Computed values

| Crystal | System | Functional | Remark | Bond dissociation energy at 0 K [eV] |
|---|---|---|---|---|
| the gas-phase dissociation ReBr2 → ReBr + Br | - | ωB97M-V//ωB97X-D3(BJ) | not checked against measurements; a ground state's spin is unsure | 4.03 |
| gas-phase dissociation Mg(OEt)2 → Mg(OEt) + OEt | - | r²SCAN-D4//ωB97X-D3(BJ) | not checked against measurements; a structure keeps a stray imaginary mode | 3.72 |
| gas-phase dissociation Mo(NtBu)Me → MoMe + NtBu | - | B2GP-PLYP-D3(BJ)//ωB97X-D3(BJ) | not checked against measurements | 4.45 |
| splitting of a free RhFCl molecule into neutral RhF and Cl fragments | - | r²SCAN-D4//ωB97X-D3(BJ) | not checked against measurements; an electronic state is unsure | 3.76 |
| gas-phase dissociation NEtMe2 → (CH3)2NCHCH3 + H | parent molecule: ethyldimethylamine | CCSD(T)//ωB97X-D3(BJ) | not checked against measurements | 3.90 |
| the gas-phase dissociation TeH(iPr) → Te(iPr) + H | - | CCSD(T)//ωB97X-D3(BJ) | not checked against measurements; a structure keeps a stray imaginary mode | 2.71 |
| gas-phase dissociation 2-C5F8 → C2F5 + CF3CC | parent molecule: octafluoro-2-pentyne | ωB97M-V//ωB97X-D3(BJ) | not checked against measurements | 5.37 |
| dissociation of gaseous BH$_3$(OH$_2$) into BH$_3$ and H$_2$O | - | r²SCAN-D4//ωB97X-D3(BJ) | not checked against measurements | 0.54 |
| splitting of a free SO$_2$F molecule into neutral SO$_2$ and F fragments | - | PBE0-D3(BJ)//ωB97X-D3(BJ) | not checked against measurements | 1.99 |
| splitting of a free NH$_2$OH molecule into neutral HONH and H fragments | parent molecule: hydroxylamine | CCSD(T)//ωB97X-D3(BJ) | not checked against measurements | 3.58 |
| gas-phase dissociation BMe2F → BMe2 + F | - | ωB97M-V//ωB97X-D3(BJ) | not checked against measurements | 7.35 |
| splitting of a free SnBr$_2$I molecule into neutral SnBrI and Br fragments | - | B2GP-PLYP-D3(BJ)//ωB97X-D3(BJ) | not checked against measurements | 1.48 |
| the gas-phase dissociation Mo(NtBu)H2 → MoH2 + NtBu | - | ωB97M-V//ωB97X-D3(BJ) | not checked against measurements; unsure, as CCSD(T) disagrees | 4.38 |
| gas-phase dissociation SiH2(PMe3) → SiH2 + PMe3 | - | r²SCAN-D4//ωB97X-D3(BJ) | not checked against measurements | 1.93 |
| the gas-phase dissociation AlMe2Br → AlMe2 + Br | - | ωB97M-V//ωB97X-D3(BJ) | not checked against measurements | 4.59 |
| the gas-phase dissociation GaCl2(OSiMe3) → GaCl(OSiMe3) + Cl | - | B2GP-PLYP-D3(BJ)//ωB97X-D3(BJ) | not checked against measurements | 4.20 |